First-principles data

RPBE at r2SCAN's lattice predicts that the Si_As–H_i center in cubic BAs (Cs geometry, charge q = 0) has a bond length H-B (at the defect, 64-site cell, one k-point) of 1.220 Å and a bond length Si-H (at the defect, 64-site cell, one k-point) of 1.596 Å.